Formula, Symmetry, Case, Theory, Mean electron effective mass [electron masses], expt.
CuPt-ordered InGaP2, R3m, +1.5% uniaxial strain along [0001], PW91, 0.05, "InGaP2 (partially ordered, R3m): electron mass = 0.08 m_e (film, from linear shift of interface free-electron to acceptor line in GaAs/InGaP2 heterostructure, magneto-photoluminescence)"